Simulation summary

When Y substituting for Zr in ZrO2 (space group Pca21) (1 in 8) is calculated with HSE06, the calculated widest gap near the Fermi level is 3.954 eV, the calculated gap between filled and empty levels is 1.251 eV, the net spin moment of the cell is 1 μB and the largest spin moment on one atom is 0.467 μB. Experiment gives undoped ZrO2 (phase not stated) a band gap of 5.8 eV (indirect).
When a neutral V_{Ge} center (7-fold site) in Na5GaGe2 (space group P21/m) (32-atom cell) is calculated with PBEsol, the density of states within about 0.4 eV of the Fermi level is 0.238 states/eV per atom.
When the (111) surface of Pd2P (space group Fm-3m) (19.6 Å film) is calculated with HSE06, the calculated band gap is 0.00 eV.
We ran MS-PBEl on VTaCSe2 (space group P3m1) and found that its density of states within about 0.2 eV of the Fermi level is 0.216 states/eV per atom.
When Ti5Ru6Al(001) surface (space group Immm) (12.9 Å film) is calculated with HSE06 (remark: doubtful: it includes the strain energy of another functional's geometry), the surface energy is 3.16 J/m2.
We ran SG4 on a (100)-oriented slab of Ba2Cu2O3 (about 13 Å thick (on the ordered crystal's own axes), with Pb for the outermost Ba) and found that its electron affinity is 3.41 eV.
We ran PBEsol+DMFT on a Ti_{V} center in MgVO3 (space group Cmcm) (1 in 6) and found that its largest lasting moment of a d shell in the paramagnet is 1.013 μB and its largest instantaneous moment of a d shell is 1.588 μB.
When ditantalum boride (Ta2B) (space group I4/mcm) is calculated with HSE06, the density of states within about 0.4 eV of the Fermi level is 0.325 states/eV per atom.
When In2Al2BAs5(11-20) surface (space group R3m) (6.0 Å film) is calculated with r²SCAN, the surface energy is 0.49 J/m2.
When a neutral V_{Si} center (site 1 of 3) in Nb2WSi3C6 (space group P3m1) (48-atom cell, from the pure elements) is calculated with PBEsol, the formation energy is 5.82 eV.
When a neutral Ga_{P} center (next to 4 Ga) in InGa2Al3P6 (space group P3m1) (48-atom cell) is calculated with HSE06, the calculated gap between filled and empty levels is 0.000 eV.
When LaO2 (space group Amm2) is calculated with r²SCAN, the lattice constant a is 4.305 Å, the lattice constant b is 3.748 Å, the lattice constant c is 11.53 Å, the density is 6.104 g/cm³, the mean distance to the nearest neighbour is 2.081 Å and the shortest distance between two atoms is 1.494 Å.
When TiV2Mo(110) surface (space group Fm-3m) (4.3 Å film) is calculated with HSE06, the work function is 4.35 eV.
When SrAu2Cu(10-10) surface (space group R-3m) (6.4 Å film) is calculated with HSE06 (remark: doubtful), the density of states within about 0.2 eV of the Fermi level is 0.304 states/eV per atom.
When MgYPt4Al2 (space group R-3m) is calculated with PBEsol, the volume is 16.7 Å³/atom.
When MgCoSn (space group P4/nmm) is calculated with r²SCAN (remark: doubtful), the shear modulus (Hill average) is 28.97 GPa, the Young's modulus (Hill average) is 76.49 GPa, the elastic constant C11 is 146.0 GPa, the elastic constant C12 is 18.09 GPa, the elastic constant C13 is 43.42 GPa and the elastic constant C33 is 138.1 GPa.